r²SCAN gives Zr$_{4}$PdAu in Cmmm a mass per unit volume of 8.970 g/cc, an average nearest-neighbor distance of 2.953 Å, a lattice parameter a of 4.611 Å, a lattice parameter b of 11.64 Å, a cell length c of 4.609 Å and a mean bond length between the Au site and its 12 nearest neighbours of 3.056 Å.

GGA-PBEsol gives rutile iridium oxide (+2% uniaxial strain along [100]) a bulk resistivity at room temperature of 8 μΩ cm. Experimentally, unstrained IrO2 (rutile, P42/mnm) has a resistivity of 49 μΩ cm (300 K).

GGA-PBEsol predicts that Cd$_{2}$OS in P3m1 (at 1 GPa) (remark: without LO-TO splitting) has a highest optical phonon frequency at Γ of 418 1/cm.

PET-OMAD-S (machine-learned potential) predicts that Cd2MgZnS2Se2 in Pm has an arithmetic mean of the Voigt and Reuss shear moduli of 17.98 GPa, an isotropic Young's modulus in the Voigt–Reuss–Hill (VRH) scheme of 48.76 GPa, a max. Γ phonon freq. (computed cell) of 329.4 1/cm, a Poisson's ratio (Voigt–Reuss–Hill average) of 0.356, a polycrystalline longitudinal sound velocity of 4.195 km s⁻¹ and a shear sound speed (polycrystalline) of 1.984 km s⁻¹.

GGA-PBEsol predicts that CsNaSe in P-6m2 has a lowest optical phonon frequency at Γ (imaginary shown as negative) of 51.90 1/cm, a mean κ$_{lat}$ (T = 300 K) of 0.777 W/(m K), a phonon thermal conductivity κ$_{ph}$ in the plane normal to c at room temperature of 0.834 W/(m K), a lattice thermal conductivity κ$_{L}$ along c at room temperature of 0.665 W/(m K), an orientation-averaged phonon thermal conductivity at room temperature for isotopically pure material of 0.781 W/(m K) and an average electronic part of the relative permittivity of 4.162.

PET-OMat-S (machine-learned potential) gives Ru2Al7 in P-31m (remark: without LO-TO splitting) a highest optical phonon frequency at Γ of 361 1/cm.

r²SCAN gives Pt$_{2}$B in P6$_{3}$/mmc (+2.25% shear strain between [0001] and [11-20]) an average nearest-neighbor distance of 2.168 Å, a min. Pt–1NN distance of 2.168 Å and a largest Pt–ligand distance in the first coordination shell of 2.199 Å.

DFT-LDA gives TaNbZnNi in P4mm an E$_{form}$ of -0.2 eV per atom.

r2SCAN+SOC gives NaLi$_{2}$BiBr$_{6}$ in R$\bar{3}$ (+2.25% biaxial strain in the (0001) plane, other dimensions held) a strain energy E$_{s}$ of 4.077 meV/atom and a mean biaxial stress (tension positive) of 0.936 GPa.

r²SCAN gives NaLi$_{2}$Lu$_{3}$S$_{6}$ in C2/m a calculated band gap of 2.6 eV.

DFT-LDA gives SnCdSeTe in P4mm (remark: without LO-TO splitting) a highest optical phonon frequency at Γ of 130 1/cm.

MACE-MPA-0 (machine-learned potential) gives Pd$_{7}$Li in Fm$\bar{3}$m (on the lattice of Pd7Ni) (remark: without LO-TO splitting) a highest optical phonon frequency at Γ of 295 1/cm.